Calculations on the adsorbed product of the step O-H* + HfCl4 → O-HfCl3* + HCl on non-crystalline SiO2 carrying 4.1 OH per nm² of surface (0.69 nm⁻² coverage) with r²SCAN on r²SCAN+rVV10 geometries (remark: one small patch, and a learned potential made the glass; the surface is metastable, as it has a lower form; the product may have lower forms) yield a change in the vacuum energy level from the adsorbate-free to the adsorbate-covered surface of 0.57 eV.
With r²SCAN on r²SCAN+rVV10 geometries, we obtain for intact adsorbed HF on amorphous Al2O3 with 7.2 F per nm² (coverage 0.90 per nm²) (remark: one small patch, and a learned potential made the glass; the surface is metastable, as it has a lower form; at best metastable, as a reacted form is lower; a bond of the surface opens) a change in the vacuum energy level from the adsorbate-free to the adsorbate-covered surface of 0.03 eV.
Calculations on reacted HF (split into F (on Si) and H (on Si)) on pristine p(2×2)-reconstructed Si(100) with buckled dimers (0.85 nm⁻² coverage) with r²SCAN on r²SCAN+rVV10 geometries (remark: other products may be lower) yield a change in the vacuum energy level from the adsorbate-free to the adsorbate-covered surface of 0.11 eV.
With r²SCAN on r²SCAN+rVV10 geometries, we obtain for the adsorbed product of the step O-H* + HfBr4 → O-HfBr3* + HBr on hydroxylated m-HfO2(-111) with terminal and bridging OH coverages of 2.3 and 2.3 nm⁻² (0.76 nm⁻² coverage) (remark: the product may have lower forms) a change in the vacuum energy level from the adsorbate-free to the adsorbate-covered surface of 0.77 eV.